a learned potential, on slabs that it relaxed and DFT didn't predicts that VNiLiO4 [#91] has an average surface energy of the equilibrium crystal shape from slabs relaxed with a machine-learned potential rather than DFT of 1.20 J/m2, a percentage area of the dominant form in the equilibrium habit, from slabs optimised with a machine-learned interatomic potential and not DFT of 23 %, a Wulff shape flatness (MLIP-relaxed slabs, no DFT relaxation) of 1, an elongation of the Wulff polyhedron based on surface slabs relaxed by a machine-learned force field instead of DFT of 1.19 and a Wulff particle sphericity Ψ (surface slabs relaxed by a machine-learning force field, not DFT) of 0.96.

r2SCAN+rVV10 predicts that InTeS [#14] has a computed energy gap of 0.11 eV.

r2SCAN meta-GGA gives a (0001)-oriented surface of CsB3C2N2 [#174] a WF of 1.84 eV.

r2SCAN meta-GGA predicts that Ca2AuC8 [R-3m] has a shear modulus G of 67 GPa and a Young's modulus (Y) of 165 GPa.